{"formula": "amorphous In-Zn oxide (In:Zn = 1:2)", "case": "O atom (bonded to 2 In and 2 Zn; 2.39 Å from the defect) at interstitial H (charge -1; as H on metal; nearest metals Zn at 1.7 Å, Zn at 1.7 Å, Zn at 1.8 Å, Zn at 2.8 Å and In at 3.2 Å)", "xc": "HSE06 on r2SCAN geometries", "remark": "such values missed their lab check; a learned potential made the glass; it may ionize in a larger cell; usually not the lowest form at this charge", "C_Q(¹⁷O) [MHz]": 2.26}
{"formula": "In-Ga-Zn oxide (amorphous, 10:1:1 metal atomic ratio)", "case": "O atom (bonded to 3 In at 2.19 to 2.25 Å), quenched sample no. 4, free of defects", "xc": "r2SCAN with semicore states", "remark": "such values missed their lab check; a learned potential made the glass", "C_Q(¹⁷O) [MHz]": 4.57}
{"formula": "the fifth transition state in the aqueous cleavage of the Si-N bond of Si(NH2)2(OH)-NHSiH3 (a cluster model of silicon nitride) by water (helped by NH3)", "case": "3 further explicit waters, etchant at 1 mol/L, associative path; at this point: Si-N breaks", "xc": "ωB97M-V/SMD//B3LYP-D4", "Wiberg bond index (WBI) for the Si-N bond to the departing group": 0.22, "central Si atomic charge (IAO) [e]": 1.77, "IAO charge on the leaving N [e]": -0.96}
{"formula": "a-InGaZnO4 with an OH site density of 6.9 sites/nm²", "case": "reaction MoO2Cl2 → MoO2Cl* + Cl* at a full inhibitor layer of aniline (bound by aniline + OH* → C6H6N* + H2O; 4.3 per nm²), simulation cell cross-section 1.16 nm²", "xc": "rev-vdW-DF2//r2SCAN+rVV10", "remark": "not checked against measurements; one patch of a glass that a learned potential made; the slab has a lower form", "ΔE, separated reactants → adsorbed products [eV]": -0.40}
{"formula": "gas-phase dissociation AlMe3(thf) → AlMe3 + THF", "case": "thf: tetrahydrofuran", "xc": "PBE0-D3(BJ)//ωB97X-D3(BJ)", "remark": "not checked against measurements", "D_0 [eV]": 0.92}
{"formula": "I-adsorbed Ag(111) (θ = 10.4 I/nm², initially adsorbate-free surface)", "case": "0.86 nm^2 surface supercell", "xc": "r2SCAN+rVV10", "remark": "a rebuilt layer, which a real surface needn't reach", "nbb,broken per simulation cell": 33}
{"formula": "Al3Sc", "sg": "Pm-3m, No. 221", "case": "free-standing (110) slab, 1.3 nm thick,, 9 atomic planes, both outermost planes Al, [1-10] transport at 300 K", "xc": "DFT (r2SCAN)", "remark": "not checked against measurements", "G_ball/W (ΔEF = -0.2 eV) [G₀/nm]": 7.09, "G_ball/W (ΔEF = -0.1 eV) [G₀/nm]": 7.95, "G_ball/W (ΔEF = +0.1 eV) [G₀/nm]": 7.13, "G_ball/W (ΔEF = +0.2 eV) [G₀/nm]": 6.60}
{"formula": "aqueous conversion of [CoF(OH)(H2O)4] (octahedral, quartet) to [CoF(OH)(H2O)3] (trigonal bipyramidal, quartet)", "case": "any H2O consumed or released counted as liquid water", "xc": "ωB97M-V/SMD//B3LYP-D4 with no outer waters", "remark": "not checked against measurements", "ΔG⦵ at 25 °C [kJ mol⁻¹]": -0.3}
{"formula": "product complex for the gas-phase silylation reaction SiH3N(CH3)2 + SiHCl3 → SiH3SiCl3 + HN(CH3)2", "case": "multiplicity = 1", "xc": "ωB97X-D3(BJ)", "H-N bond distance (bond that forms during the reaction) [Å]": 1.01, "Mayer bond order of the new H–N bond made by the reaction": 0.95}
{"formula": "threefold-coordinated Si atom bonded to two N and one O, close to the Si4O5N2/Si(001) interface", "case": "1.9 Å into the amorphous Si4O5N2 from interface 1, total charge 0, reaction: Si-H + H2O → Si-OH + H2", "xc": "r2SCAN+rVV10 + transition-state theory with a kT/h prefactor", "remark": "one path at one site in one model; not checked against measurements", "log10 kf (kf in s⁻¹, ZPE-corrected) at 125 °C": -8.1, "log10 kf (kf in s⁻¹, ZPE-corrected) at 400 °C": 0.7, "log10 kr (s⁻¹, ZPE-corrected, T = 125 °C)": -18.8, "log10 kr (s⁻¹, ZPE-corrected, T = 400 °C)": -5.6}
{"formula": "AlMe2Cl adsorbed on TiN(111), with a full layer of F in the places of the next N", "case": "adsorbed as the whole molecule, 1.08 per square nanometre", "xc": "r2SCAN+rVV10", "remark": "an idealized termination", "deformation energy of the substrate [eV]": 0.15, "adsorbate distortion energy [eV]": 0.14, "interaction energy of the strained adsorbate and surface in the distortion/interaction analysis [eV]": -0.86, "nonlocal vdW term of the adsorption energy [eV]": -0.36}
{"formula": "HfO2:Sr (Pca2₁, 3.12% cation-site substitution, 1.56% of O sites vacant for charge balance)", "case": "(111) film, -3% biaxial strain, Hf31SrO63 SQS cell, homogeneous polarization switching with polar and spacer layers interchanged", "xc": "HSE06 on r2SCAN+rVV10 geometries", "calculated band-gap energy (at the transition state) [eV]": 5.4}
{"formula": "B4 ZnO", "case": "Sb at the Zn position (Sb_Zn), defects of charge +1 at 1 × 10²⁰ cm⁻³, no scattering by free electrons or holes", "xc": "r2SCAN + T-matrix and Boltzmann transport", "remark": "this method missed its lab check on dopants that give free carriers", "mean phonon-defect scattering rate at 1.5 THz (mass perturbation only) [ns⁻¹]": 1.1, "mean phonon-defect scattering rate at 2 THz (mass perturbation only) [ns⁻¹]": 5.8, "mean phonon-defect scattering rate at 3 THz (mass perturbation only) [ns⁻¹]": 23, "mean phonon-defect scattering rate at 4 THz (mass perturbation only) [ns⁻¹]": 17}
{"formula": "Zr3Al3C5", "sg": "P63/mmc, No. 194", "case": "r2SCAN lattice parameters and atomic positions", "xc": "DFT (PBEsol)", "product of bulk resistivity and electron mean free path for current along a, with constant mean free path [×10⁻¹⁶ Ω m²]": 22.2, "ρ₀λ product along c (constant mean free path approximation) [×10⁻¹⁶ Ω m²]": 1050, "ρλ (constant λ, from direction-averaged σ) [×10⁻¹⁶ Ω m²]": 32.9}
{"formula": "ZrO2 in the antipolar Pbca phase with Mo substituting on 6.25% of cation sites and cation vacancies on 3.12% of cation sites compensating the charge", "case": "σ = 0, single SQS configuration, Zr29Mo2O64", "xc": "r2SCAN+rVV10", "volume per cation [Å³]": 33.34}
{"formula": "gaseous Al(GeH3)Cl2⁺", "case": "doublet, cation of: dichloro(germyl)aluminium", "xc": "ωB97X-D3(BJ)", "Hirshfeld charge on Al [e]": 0.64, "Hirshfeld charge on the germyl ligand [e]": 0.46, "Hirshfeld charge on each Cl atom [e]": -0.05, "Hirshfeld Nα − Nβ for the Al atom": 0.27, "Hirshfeld spin population on the germyl ligand": 0.56, "Hirshfeld spin density on each chlorine atom": 0.09}
{"formula": "the reaction CH2CH(CH2)O* → CH2CHCH2* + O* on Rh(211)", "xc": "harmonic transition-state theory on rev-vdW-DF2", "remark": "this method missed its lab check on barriers", "log10 kf(200 °C) in s⁻¹": 10.0, "log10 kf(300 °C) in s⁻¹": 10.6, "log10 kf(400 °C) in s⁻¹": 11.0, "log10 kb (s⁻¹ per site, unit coverages) at 300 °C": -3.3}
{"formula": "zinc-blende Ge0.5Si0.5", "case": "S at the Ge position (S_Ge)", "xc": "DD-RSH-CAM", "zero-phonon line for hole capture in charge state 0 [eV]": 0.64, "relaxation energy E_rel (hole capture, initial charge 0) [eV]": 0.08, "emission peak energy for radiative hole capture in charge state 0 [eV]": 0.57, "emission FWHM at room temperature for hole capture in charge state 0 [eV]": 0.15}
{"formula": "Ge-H cleavage in Ge(GeH3)2F-H by F⁻ (Ge cluster model, aqueous)", "case": "associative pathway, 3 additional explicit waters, etchant concentration 1 mol/L", "xc": "PBE0-D3(BJ)/SMD//B3LYP-D4", "remark": "this method missed its lab check; no saddle was found, so a constrained structure stands in for it; in ωB97M-V/SMD it lies below a neighboring minimum, so is no barrier from that side", "ΔG‡(TS1) vs. separated reactants (Ge–F formation, 25 °C) [kJ mol⁻¹]": 32.8}
{"formula": "a-WO3 with 4.1 OH/nm² (W native oxide model)", "case": "reaction O-[C5H13O2Si]* + Hf(NMe2)4 → O-Hf(NMe2)3* + [C5H13O2Si]NMe2 (Hf(NMe2)4 = tetrakis(dimethylamido)hafnium) at a full inhibitor layer of trimethoxy(propyl)silane (bound by Si(nPr)(OMe)3 + H* → SiC5H13O2* + CH4O; 2.0 per nm²), less one molecule per cell,, simulation cell cross-section 1.46 nm²", "xc": "r2SCAN+rVV10", "remark": "not checked against measurements; one patch of a glass that a learned potential made; the separated products may be too high", "E(separated products) − E(separated reactants) [eV]": -0.47}
{"formula": "amorphous SiO2 with 4.1 OH per nm²", "case": "reaction Ru(tmm)(CO)3 → Ru(tmm)(CO)2* + CO (Ru(tmm)(CO)3 = tricarbonyl(trimethylenemethane)ruthenium) at a full inhibitor layer of butyl(dimethylamino)dimethylsilane (bound by SiMe2(nBu)(NMe2) + H* → SiC6H15* + C2H7N; 2.1 per nm²), less one molecule per cell,, 1.45 nm² cell, gas at 10 Pa", "xc": "transition-state theory on optB88-vdW//r2SCAN+rVV10", "remark": "not checked against measurements; one patch of a glass that a learned potential made; the slab has a lower form; with estimated vibrations", "log10(k/s⁻¹) from the adsorbed state at 250 °C": -4.0}
{"formula": "interstitial C near SiO2 on the (0001) and (000-1) faces of 4H-SiC", "case": "3.3 Å into the amorphous SiO2 from interface 1, the Si face, (0001), of 4H-SiC against SiO2, bonded to 1 O + 1 Si at charge +2, bonded to 1 O + 2 Si at charge -2, Fermi level at the VBM of 4H-SiC, against graphite", "xc": "HISS", "remark": "one site in one model; includes a wider rearrangement of the stack; not checked against measurements", "E_f (q = +2) [eV]": 3.41, "E_f (q = 0) [eV]": 4.80, "E_f (q = -1) [eV]": 7.85, "E_f (q = -2) [eV]": 12.32}
{"formula": "dissociative electron attachment to gas-phase Si(O)H(OH) producing Si(O)H⁻ and OH", "xc": "PBE0-D3(BJ)//ωB97X-D3(BJ)", "remark": "not checked against measurements", "minimum energy thermochemically required for the reaction at 0 K [eV]": 3.34}
{"formula": "gas-phase dissociative electron attachment e⁻ + IrMeCl2 → IrCl2⁻ + CH3", "xc": "r2SCAN-D4//ωB97X-D3(BJ)", "remark": "not checked against measurements", "minimum energy thermochemically required for the reaction at 0 K [eV]": -0.52}
{"formula": "N dopant at the O site of amorphous Ga-Zn-O with cation ratio Ga:Zn = 1:5", "case": "site: O, original coordination: 2 Zn (1.88, 1.90 Å) + 1 Ga (1.98 Å), Fermi level: CBM, reference states: ½N2 and ½O2", "xc": "HISS", "remark": "a learned potential made the glass; not checked against measurements, and a related check on crystals missed; one site in one model; includes a lasting rearrangement of the glass", "E_f (q = +1) [eV]": 5.60, "E_f (q = -1) [eV]": 3.81}
{"formula": "arsenic substituting for a threefold-coordinated silicon atom bonded to three nitrogen atoms close to the interface of SiO2 on Si3N4", "case": "2.0 Å from interface 1 on the amorphous Si3N4 side", "xc": "TASK", "remark": "one site in one model; a metastable level in HSE06; the defect moves or rebonds away from this site; the same calculation in HSE06 missed its lab check", "-1/-2 trap level above the valence band edge of amorphous Si3N4 [eV]": 2.66}
{"formula": "gaseous TaH2Cl2", "case": "name: dichlorodihydridotantalum", "xc": "ωB97M-V//ωB97X-D3(BJ)", "Ta 5d contribution to the orbital from which the electron is removed in vertical ionisation [%]": 90, "Cl 3p contribution to the orbital from which the electron is removed in vertical ionisation [%]": 6, "fraction of the vertically ionized orbital outside the occupied free-atom shells [%]": 4, "hole-orbital RMS radius (vertical ionisation) [Å]": 1.4}
{"formula": "O-precovered Ru(0001) (0.25 ML, hcp sites, 2×2)", "case": "surface Ru atom (bonded to 9 Ru, and to 2 C of the adsorbate; 1.1 Å below the adsorbate-free surface's top heavy atom; one of 2 alike) beside intact adsorbed benzaldehyde, adsorption density 0.99 nm⁻²", "xc": "r2SCAN on r2SCAN+rVV10 geometries", "remark": "a bond of the surface opens", "ground-state q_Bader(Ru) [e]": 0.07, "Bader charge of Ru with the core hole (hole charge included) [e]": -0.22, "highest minus lowest initial-state Ru 3d5/2 core-level shift (CLS) among like atoms [eV]": 0.24}
{"formula": "gas-phase dissociative ionization e⁻ + Ta(NEt2) → Ta + NEt2⁺ (rearranged) + 2 e⁻", "xc": "B2GP-PLYP-D3(BJ)//ωB97X-D3(BJ)", "remark": "not checked against measurements; spin-contaminated; an atom's spin-orbit lowering may be too small", "minimum energy thermochemically required for the reaction at 0 K [eV]": 8.65}
{"formula": "diamond cubic Si", "sg": "Fd-3m, No. 227", "case": "Re at an interstitial site (Re_i), charge 0, spin 1/2, about D2 symmetry, nucleus: Si with 4 Si at 2.35 to 2.36 Å, 4.5 Å from the atom with the most spin, mean of 4 alike, the higher in isotropic coupling's size of 2 such", "xc": "hybrid DFT (HSE06)", "remark": "sensitive to the k-mesh; the isotropic part lacks core polarization", "eigenvalue of A(²⁹Si) closest to zero [MHz]": -22.9, "²⁹Si principal hyperfine coupling constant (intermediate in magnitude) [MHz]": -23.5, "²⁹Si principal hyperfine coupling constant of largest magnitude [MHz]": -25.3}
{"formula": "clean Cu(111)", "case": "reaction CoCp2 → Co(C5H5)* + C5H5* (CoCp2 = bis(cyclopentadienyl)cobalt) at a full inhibitor layer of aniline (bound by aniline → C6H6N* + ½ H2; 5.4 per nm²), less one molecule per cell,, simulation cell cross-section 1.48 nm²", "xc": "r2SCAN+rVV10", "remark": "not checked against measurements; a surface atom is drawn up, over an unknown barrier; from a constrained structure, not a true saddle", "apparent activation energy relative to the separated reactants [eV]": 3.10, "energy barrier with respect to the adsorbed state [eV]": 3.85, "ΔETS = ETS(with inhibitor) − ETS(without inhibitor), best site on each surface [eV]": 2.95}
{"formula": "solid W(C3H6N2)(CO)5 (C3H6N2 has SMILES [C-]1=[NH+]CCN1)", "case": "molecular solid, space group: P-1, formula units per primitive cell: 2", "xc": "rev-vdW-DF2", "remark": "this method missed its lab check on differences between like compounds; melting and decomposition are ignored; this method overstates metal-organics' vapor pressures, on average over tenfold; a very soft mode may overstate the entropy and pressure; this functional's sublimation energies depend on the pseudopotentials", "decadic logarithm of the saturation pressure p_sat in Pa at 25 °C": -2.6, "decadic logarithm of the saturation pressure p_sat in Pa at 75 °C": 0.2, "decadic logarithm of the saturation pressure p_sat in Pa at 125 °C": 2.4, "decadic logarithm of the saturation pressure p_sat in Pa at 175 °C": 4.0, "equilibrium sublimation temperature at p = 1 Torr [K]": 392}